BiVO4 (space group P-4m2)
functional: PBEsol
density of states within about 0.2 eV of the Fermi level: 0.295 states/eV per atom

Ga2SeS, ultrathin sheet, in-plane ε_xx = ε_yy = +3%
functional: PBE
mean distance to the nearest neighbour: 2.426 Å
height between the outermost atoms: 4.819 Å
shortest distance from Se to its first shell of neighbours: 2.510 Å
longest distance from Se to its first shell of neighbours: 2.527 Å

SnZrO3 (space group Pm-3m)
functional: PBEsol
computed smallest direct gap: 1.701 eV

SnSi2GeSe8 (space group No. 3)
functional: HSEsol
computed band gap: 2.13 eV

Fe3Pt2Ni3 (space group No. 47), (010)-plane biaxial strain: -1%
functional: PBEsol
net magnetic moment: 1.37 μB/atom

LiSbHf2O6 (space group No. 121), pressure: 8 GPa
functional: PBE
mean electron effective mass: 0.46 m_e

HfZrO4 (space group No. 18)
functional: RPBE
formation energy: -3.32 eV/atom

TaNbSb2 (space group No. 44)
functional: SevenNet-l3i5+D3(BJ) (machine-learned potential)
remark: doubtful: it relaxed to a cell whose proportions differ from the given one's by over 8%
formation energy: -0.10 eV/atom

ZrSiO4 (space group R-3m), at 6 GPa
functional: HSE06@PBE
computed smallest direct gap: 5.230 eV

LaCuOS (space group No. 129)
functional: HSEsol
computed band gap: 2.80 eV
expt.: band gap = 3.1 eV (ZrCuSiAs type)

rutile MnF2 (space group P42/mnm)
functional: PBE0
net magnetic moment: 0.00 μB/atom

MgPbS2 (space group No. 59), +1% strain applied along the [100] axis
functional: PBEsol
volume: 21.8 Å³/atom

Ge7Si (space group No. 25), (100)-plane biaxial strain: +3%
functional: LDA
energy relative to the unstrained cell: 20.57 meV/atom
mean in-plane stress, positive in tension: 4.715 GPa

AgGaTe2 (space group No. 39)
functional: PBEsol
formation energy: -0.20 eV/atom
expt.: AgGaTe2 (I-42d): formation enthalpy = -140.2 kJ/mol

Sn3Ge2Si (space group No. 8), -1.2% strain applied along the [100] axis
functional: PET-MAD-S 1.6 (machine-learned potential)
energy relative to the unstrained cell: 1.007 meV/atom
uniaxial stress, positive in tension: -0.976 GPa

Pt3Ag2Cu7 (space group No. 115)
functional: PBEsol
formation energy: -0.05 eV/atom